Simulation summary

compound  case  theory  result
aqueous [MoO2(C6H5O2)(OH)(H2O)]  distorted octahedral, singlet, ligand bound by 1 phenolic O and 1 phenolic OH, protonated at coordinated phenolic O; ligand, in any protonation state: catecholate  B3LYP-D4/C-PCM with no outer waters  bond length from Mo to the ligand's phenolic O 1.963 Å; bond length from Mo to the ligand's phenolic OH 2.388 Å; Mo–O$_{oxo}$ distance 1.706 angstrom; Mo–O distance to the hydroxido ligand 1.916 angstrom; distance between molybdenum and the coordinated water oxygen 2.397 angstrom
[MoO$_3$(C$_9$H$_6$NO)(OH)]2− in water  distorted octahedral, singlet, ligand bound by 1 phenolic O and 1 ring N; ligand, in any protonation state: 8-hydroxyquinolinate  B3LYP-D4/C-PCM with no outer waters  bond length from Mo to the ligand's phenolic O 2.208 Å; r(Mo–N_ring) 2.409 angstrom; shortest bond length from Mo to oxo 1.754 Å; longest bond length from Mo to oxo 1.769 Å; Mo–O distance to the hydroxido ligand 2.107 angstrom